First-principles data

- Si, pair made of substitutional C and interstitial H, charge +1, C3v symmetry, local vibrational mode: the 3rd highest of 4, 2-fold degenerate: DFT (r2SCAN) harmonic wavenumber 612 cm-1, harmonic wavenumber (64-site cell) 611 cm-1, harmonic wavenumber (D in place of the defect's H) 565 cm-1, harmonic wavenumber (¹³C in place of ¹²C at the defect's C) 596 cm-1